Computed values

BaPbZr$_2$O$_6$ (barium lead zirconium oxide) [Pmm2, #25] was studied in r2SCAN+rVV10, where its calculated band gap equals 3.92 eV.